Computed values

PBEsol predicts that orthorhombic Ti<sub>2</sub>GeSi (C222) has a DOS within ~0.2 eV of E<sub>F</sub> of 0.388 states/eV per atom and a ⟨v<sub>F</sub>⟩ of 3.722 10⁵ m/s.
optB88-vdW predicts that CdCoS2 (R3m) has a DOS within ~0.2 eV of E<sub>F</sub> of 0.580 states/eV per atom, a ⟨v<sub>F</sub>⟩ of 2.543 10⁵ m/s, a spin polarization near the Fermi level of -19.23 % and a maximum local spin moment of 1.797 Bohr magnetons.
r²SCAN predicts that tetragonal Ca<sub>2</sub>ZrMnBi<sub>4</sub> (P-4m2) has a DOS within ~0.2 eV of E<sub>F</sub> of 0.434 states/eV per atom, a spin polarization near the Fermi level of -57.95 % and a maximum local spin moment of 3.891 Bohr magnetons.
PBEsol predicts that cubic ZrN (+1.5% equibiaxial strain in (001)) has a DOS within ~0.2 eV of E<sub>F</sub> of 0.336 states/eV per atom, a ⟨v<sub>F</sub>⟩ of 10.01 10⁵ m/s, a strain energy of 10.12 meV/atom and an average in-plane stress (tensile positive) of 8.992 GPa.
LAK gives monoclinic HfTiNb<sub>2</sub>N<sub>4</sub> (P2/m) (uniaxial strain ∥ [001]: +1%) a DOS within ~0.2 eV of E<sub>F</sub> of 0.394 states/eV per atom, a strain energy of 1.122 meV/atom and a uniaxial stress (+ tensile, − compressive) of 3.460 GPa.
LDA gives CuSbSe2 (R3m) a DOS within ~0.2 eV of E<sub>F</sub> of 0.464 states/eV per atom.
PBE gives MgSnSb2 (R3m, rhombohedral) (same cell size and shape as MgSnBi2) (remark: doubtful) a DOS within ~0.2 eV of E<sub>F</sub> of 0.211 states/eV per atom.
PBEsol predicts that trigonal Pt<sub>4</sub>CoAl<sub>3</sub> (P3m1) has a DOS within ~0.2 eV of E<sub>F</sub> of 0.653 states/eV per atom, a spin polarization near the Fermi level of -25.44 % and a maximum local spin moment of 1.062 Bohr magnetons.